formula	space group	method	remark	result
HfN	No. 194	LDA	-	DOS near EF (about ±0.2 eV) 0.345 states/eV per atom
Sr2ZrTaO6	No. 123	MACE-MPA-0 (machine-learned potential)	without LO-TO splitting	maximum zone-center phonon frequency (no LO-TO splitting) 659 1/cm
ordered Sn0.25Si0.75O2	No. 5	rigid-ion Morse (force field)	-	B0 10 GPa
3C-SiC	-	WC	doubtful: it includes the strain energy of another functional's geometry	energy difference ΔE with respect to the R3m phase -0.04 meV/atom